Computed values

compound	space group	system	theory	remark	result
amorphous HfO2 with 6.7 OH per nm²	-	reaction O-H* + Hf(NEtMe)4 → O-Hf(NEtMe)3* + HNEtMe (Hf(NEtMe)4 = tetrakis(ethylmethylamido)hafnium) at a full inhibitor layer of aniline (bound by aniline + OH* → C6H6N* + H2O; 4.2 per nm²), 1.19 nm² cell	HSE06-D3(BJ)//r2SCAN+rVV10	not checked against measurements; a surface atom is drawn up, over an unknown barrier; an unconfirmed saddle; one patch of a glass that a learned potential made	transition-state energy (relative to the separated reactants) 1.57 eV; shift of the transition-state energy by the inhibitor (inhibited less uninhibited surface, each at its best site) 3.76 eV
Zr-substituted wurtzite AlN (cation-site fraction 6.25%) with compensating cation vacancies (cation-site fraction 2.08%)	-	(0001) epitaxial film, 0% biaxial strain, alloy modeled by one Al44Zr3N48 SQS	PBEsol	not checked against measurements	static permittivity perpendicular to c (at fixed strain) 8.88; static permittivity along c (at fixed strain) 12.58
bare amorphous Al2O3	-	bis(ethylcyclopentadienyl)ruthenium adsorbed, 1.11 nm² cell	transition-state theory on rev-vdW-DF2//r2SCAN+rVV10	this method missed its lab check on desorption; includes a rearrangement of the surface; one patch of a glass that a learned potential made	Arrhenius activation energy of molecular desorption (250 °C) 1.43 eV; log10 of the rate constant of molecular desorption in s⁻¹ (150 °C) 1.4; log10 of the rate constant of molecular desorption in s⁻¹ (250 °C) 4.7; log10 of the rate constant of molecular desorption in s⁻¹ (350 °C) 6.9; log10 of the rate constant of molecular desorption in s⁻¹ (450 °C) 8.4
oxygen vacancy near the Al2O3/Al0.25Ga0.75N(0001) interface	-	N-face (000-1) Al0.25Ga0.75N/a-Al2O3 interface 2, site 4.7 Å into the Al2O3, bonded to 3 Al, E_F = E_VBM of Al0.25Ga0.75N, μ from O2 molecules	HSE06	one site in one model; not checked against measurements	formation energy (charge +1) 3.28 eV; formation energy (charge 0) 6.33 eV
SiHMe3 adsorbed on bare Pt(111)	-	coverage 0.94 per nm², reacted: split into SiC3H9 (on Pt) and H (on Pt), 1 Si-H bond opened	rev-vdW-DF2	the same calculation in r2SCAN+rVV10 missed its lab check; other products may be lower	reactive adsorption energy from the gas (negative if exothermic) -1.93 eV
gas-phase abstraction pathway from ScCl3 + SiH3 to ScCl2 + SiH3Cl	-	-	PBE0-D3(BJ)//ωB97X-D3(BJ)	the same calculation in ωB97M-V missed its lab check on activation energies; the saddle lies below the separated products	activation enthalpy at 298 K (from separated reactants, doublet path) -29.5 kJ/mol
monolayer GeS in the SnS structure	-	biaxial strain of +1%, optimized from a polar starting geometry	HSE06 on r2SCAN+rVV10 geometries	not checked against measurements	theoretical band gap 2.5 eV
4H-silicon carbide	-	Ni substituting for Si, 4H polytype, charge +1, spin 1/2, on the hexagonal site of Si, about Cs symmetry, nucleus: C with 3 Si at 1.89 to 1.91 Å and 1 Ni at 1.92 Å, 1.92 Å from the atom with the most spin, mean of 2 alike	PBEsol on HSE06 geometries	-	isotropic ¹³C hyperfine coupling a 5.40 MHz; axial ¹³C hyperfine coupling b (A∥ = a + 2b) 6.25 MHz; net spin on the atom (in its Voronoi cell) 0.052 electrons
Ru(0001) with one hcp-bound O atom per four top-layer Ru atoms (2×2 periodicity)	-	surface Ru atom (bonded to O and 9 Ru, and to Cl of the adsorbate; 1.1 Å below the adsorbate-free surface's top heavy atom; one of 2 alike) beside reacted SOCl2 (split into OS (on Ru) and 2 × Cl (on Ru)), areal coverage of 0.99 per square nanometer	RPBE ΔSCF on r2SCAN+rVV10 geometries	other products may be lower	core-level Ru 3d5/2 binding energy (from the Fermi level, calibrated to one measured line) 280.11 eV; core-level Ru 3d5/2 binding-energy shift (relative to the substrate's own line) 0.12 eV
Si3N4 (amorphous, surface NH2: 4.3 nm⁻², surface NH: 4.3 nm⁻²)	-	etch step (*N)3Si(NH2) + H2O(g) → (*N)3Si(OH) + NH3(g) (H2O replacing NH2), reacting Si initially has N nearest neighbors at 1.73, 1.73, 1.79 and 1.79 Å and loses its bond to the one at 1.73 Å, 1.16 nm² cell	r2SCAN+rVV10	one patch of a glass that a learned potential made; one site of one small amorphous model; the surface is metastable, as it has a lower form	highest occupied level of the slab (before the step, relative to vacuum) -4.52 eV; lowest unoccupied level of the slab (before the step, relative to vacuum) -0.78 eV
α-quartz SiO2	P3221	Mg on Si's site, charge -1, spin 1/2, about C1 symmetry, nucleus: Si with 4 O at 1.60 to 1.62 Å, 3.5 Å from the atom with the most spin	r2SCAN on HSE06 geometries	HSE06, which gave the structure, may spread the hole too far	net spin on the atom (in its Voronoi cell) 0.000 electrons
amorphous InGaZnO4 cooled from the melt at 270 K/ps	-	O atom (bonded to 2 In and 1 Ga; 3.09 Å from the defect) at an O vacancy holding one H (charge -1; as H on metal; the missing O was bonded to 2 In and 2 Zn; nearest metals Zn at 1.8 Å, In at 2.1 Å, Zn at 2.1 Å, In at 2.4 Å and Ga at 3.3 Å)	LAK on r2SCAN geometries	such values missed their lab check; a learned potential made the glass; it may ionize in a larger cell; metals trap two of the electrons, and in HSE06 such forms are almost never as stable as charge +1	quadrupole coupling C_Q of ¹⁷O 4.41 MHz
cubic boron arsenide	-	interstitial H atom, q = -1, defect density 1×10²⁰ cm⁻³, without phonon-carrier scattering	HSE06 (partly with r2SCAN force constants) + T-matrix and Boltzmann transport	the same calculation in r2SCAN missed its lab check on dopants that give free carriers; from a small supercell, whose images affect the defect strongly	reduction of the lattice thermal conductivity at 300 K 87 %; added thermal resistivity at 300 K 4.3 m K/kW
Si (silicon)	-	In-vacancy complex, charge 0, spin 1/2, about C2h symmetry, nucleus: Si with 4 Si at 2.36 to 2.38 Å, 3.93 Å from the atom with the most spin, mean of 2 alike	PBEsol on HSE06 geometries	sensitive to the k-mesh	net spin on the atom (in its Voronoi cell) 0.012 electrons
gas-phase dissociative ionization e⁻ + NbCl4(SMe) → NbCl3(SMe) + Cl⁺ + 2 e⁻	-	-	PBE0-D3(BJ)//ωB97X-D3(BJ)	not checked against measurements	thermochemical threshold energy at 0 K 15.89 eV
antipolar o-ZrO2 (211) film (Pbca, freestanding, 5 cation layers thick)	-	indexed using lattice parameters 10.1, 5.3 and 5.1 Å, applied biaxial strain of +1.5%, nothing adsorbed	one-shot HSE06 on r2SCAN+rVV10 orbitals and geometries	this method missed its lab check; the k-mesh can miss a band edge	ionisation energy (from the bulk band edge, mean of both faces) 8.02 eV